DFT results

r2SCAN+D3(BJ) run on tetragonal CuSnO2 [#99] (remark: doubtful: the cell and its end members may not have kept one structure) finished: ΔE_mix vs. P4/nmm SnO and P4/nmm CuO = 58.92 meV/atom